First-principles data

trigonal Ni6AuAg3In2 (#156)
functional: LAK
remark: doubtful: it includes the strain energy of another functional's geometry
ΔH_f: 0.2 eV atom⁻¹

monoclinic Ba3Pd7In2 (#12)
functional: r2SCAN-L
remark: doubtful: it includes the strain energy of another functional's geometry
ΔH_f: -0.6 eV atom⁻¹

double perovskite MgLa2PtO6
functional: DFT-PBEsol
ΔH_f: -2.6 eV atom⁻¹

monoclinic ZnSnPBi (#9)
functional: rMS-RPBEl
ΔH_f: 0.0 eV atom⁻¹

tetragonal CaRuCuSi2 (#119)
functional: DFT-PBEsol
ΔH_f: -0.5 eV atom⁻¹

orthorhombic Mn3FeZn2Al2 (#69)
functional: DFT-r2SCAN
ΔH_f: -0.2 eV atom⁻¹

monoclinic Sn3Ge5Si4 (#6)
functional: DFT-r2SCAN
ΔH_f: 0.1 eV atom⁻¹

monoclinic Zr8N3O2 (#12)
functional: DFT-PBEsol
ΔH_f: -1.8 eV atom⁻¹

cubic Mn3Co (#225)
functional: PET-OMat-S (machine-learned potential)
ΔH_f: 0.0 eV atom⁻¹

Mg2Au3Ag3 (Immm)
functional: mBEEF
remark: doubtful: it includes the strain energy of another functional's geometry
ΔH_f: -0.3 eV atom⁻¹

monoclinic ordered Sn0.4Si0.2Ge0.4 (#8)
functional: DFT-r2SCAN
ΔH_f: 0.1 eV atom⁻¹

monoclinic FeCo3Pt4Ni6 (#6)
functional: DFT-PBEsol
ΔH_f: 0.0 eV atom⁻¹

tetragonal ordered Ta1.5Nb0.5Mo (#123)
functional: SG4
remark: doubtful: it includes the strain energy of another functional's geometry
ΔH_f: -0.1 eV atom⁻¹

tetragonal SrHfPt (#129)
functional: rev-vdW-DF2
remark: doubtful: it includes the strain energy of another functional's geometry
ΔH_f: -0.7 eV atom⁻¹

tetragonal SrCa8Mg4 (#139)
functional: rMS-RPBEl
remark: doubtful: it includes the strain energy of another functional's geometry
ΔH_f: 0.0 eV atom⁻¹

tetragonal MgBePb2As4 (#82)
functional: DFT-HSE06
ΔH_f: -0.2 eV atom⁻¹